DFT results

r²SCAN run on tetragonal GaCa2PN4 (I-4) finished: compression modulus = 135 GPa
r2SCAN+rVV10 run on ScZrS2 (R-3m) finished: compression modulus = 127 GPa
r2SCAN+rVV10 run on rhombohedral OsTh2Te (R-3m) finished: compression modulus = 92 GPa
r²SCAN run on orthorhombic SnInV6 (Amm2) finished: compression modulus = 119 GPa